{"formula": "GaS", "sg": "R-3m, #166", "case": "scandium on the gallium site, 1 in 14", "xc": "r²SCAN+D3(BJ)", "lattice constant a [Å]": 3.638, "lattice constant c [Å]": 22.65, "mean distance from the doped site to its 4 nearest neighbours [Å]": 2.540, "change in volume per atom [%]": 0.242}
{"formula": "CaV2O6", "sg": "C2/c", "xc": "r²SCAN+D3(BJ)", "calculated band gap [eV]": 3.51}
{"formula": "Mg3AuZn2", "sg": "P4/mmm", "xc": "BEEF-vdW", "lowest optical phonon at the zone centre (negative if imaginary) [cm⁻¹]": 69.85}
{"formula": "Sr3Pt4Al4", "sg": "I-42m", "case": "Zn substituting for Al, 1 in 12", "xc": "r2SCAN", "lattice constant a [Å]": 7.847, "lattice constant c [Å]": 7.858, "mean distance from the doped site to its 7 nearest neighbours [Å]": 2.717, "change in volume per atom [%]": -0.108}
{"formula": "Y6Cu6TeSe2", "sg": "P-62m", "xc": "PBEsol", "volume [Å³ per atom]": 21.3}
{"formula": "SrPdZnSn2 (100) surface", "sg": "P4/nmm, #129", "case": "9.1 Å film", "xc": "r²SCAN+D3(BJ)", "remark": "doubtful", "density of states within about 0.2 eV of the Fermi level [states/eV per atom]": 0.518}
{"formula": "HfPTe (010) surface", "sg": "Immm, #71", "case": "11.1 Å film", "xc": "LDA", "remark": "doubtful", "work function [eV]": 5.09}
{"formula": "CaLa6Te8", "sg": "I4/mmm, #139", "case": "neutral vacancy on the tellurium sublattice (5-fold site), 30-atom cell, from the pure elements", "xc": "HSE06", "remark": "doubtful: it includes the strain energy of another functional's geometry", "defect formation energy [eV]": 4.39}
{"formula": "Li2ZnGeS4", "sg": "C2, #5", "xc": "DD-RSH-CAM", "onset of strong absorption (10 per μm) [eV]": 4.985, "reflectance at 589 nm [%]": 14.31, "refractive index at 589 nm": 2.217, "extinction coefficient at 589 nm": 0.000, "refractive index at 193 nm": 3.142, "extinction coefficient at 193 nm": 0.789}
{"formula": "Mg2NiAl3", "sg": "P63/mmc, #194", "xc": "HSE12", "density of states within about 0.4 eV of the Fermi level [states/eV per atom]": 0.233}
{"formula": "ordered In0.25Al0.75As0.5Sb0.5", "sg": "R3m, #160", "case": "neutral antimony-on-aluminum antisite (next to 1 As and 3 Sb), 32-atom cell, from the pure elements", "xc": "LDA", "remark": "doubtful: it includes the strain energy of another functional's geometry", "defect formation energy [eV]": 1.85}
{"formula": "V2Cr2GaSe8 (110) surface", "sg": "Imm2, #44", "case": "5.0 Å film", "xc": "HSE06", "remark": "doubtful: this k-mesh is coarse for a metal", "ionization potential [eV]": 5.96}
{"formula": "Ti5Ru8Al3", "sg": "P2/m, #10", "case": "neutral ruthenium-on-aluminum antisite (site 1 of 2), 32-atom cell, from the pure elements", "xc": "r2SCAN", "defect formation energy [eV]": 2.51}
{"formula": "SrCuGe", "sg": "P-6m2, #187", "case": "neutral vacancy on the copper sublattice, 24-atom cell, from the pure elements", "xc": "PBEsol", "remark": "doubtful", "defect formation energy [eV]": 0.92}
{"formula": "ordered In0.5Al0.5S0.25Se0.75", "sg": "Pm, #6", "xc": "r²SCAN+D3(BJ)", "mean distance from Al to its 4 nearest neighbours [Å]": 2.450}
{"formula": "Co2Pd4NiPt", "sg": "Pm, #6", "xc": "SOGGA11", "calculated band gap [eV]": 0.00}
{"formula": "Zr4AuIn3 (110) surface", "sg": "P4/mmm, #123", "case": "11.0 Å film", "xc": "HSE06", "work function [eV]": 3.89}
{"formula": "Ti2Ir2Co2ZnIn", "sg": "P-4m2, #115", "case": "tin on the indium site, 1 in 4", "xc": "PBEsol", "density of states within about 0.4 eV of the Fermi level [states/eV per atom]": 0.495, "spin polarisation near the Fermi level [%]": 38.50, "net spin moment of the cell [μB]": 5.207, "largest spin moment on one atom [μB]": 0.732}
{"formula": "Ti2FePt2CuAl2", "sg": "P-4m2, #115", "case": "silver on the copper site, 1 in 4", "xc": "r2SCAN", "substitution energy [eV]": 0.66}
{"formula": "AgCu6", "sg": "Immm, #71", "xc": "HISS", "calculated band gap [eV]": 0.00}
{"formula": "ZnTiO3 (010) surface", "sg": "Cmc21, #36", "case": "20.5 Å film", "xc": "r2SCAN", "surface energy [J/m²]": 0.61}
{"formula": "Mn3Fe4", "sg": "I4mm", "xc": "MEAM (force field)", "lowest optical phonon at the zone centre (negative if imaginary) [cm⁻¹]": 66.82}
{"formula": "NbMoCN", "sg": "P-6m2", "xc": "r2SCAN", "density of states within about 0.4 eV of the Fermi level [states/eV per atom]": 0.353}
{"formula": "Ta4Nb4Mo (100) surface", "sg": "I4/mmm, #139", "case": "9.8 Å film", "xc": "PET-OMAD-S (machine-learned potential)", "surface energy [J/m²]": 2.61}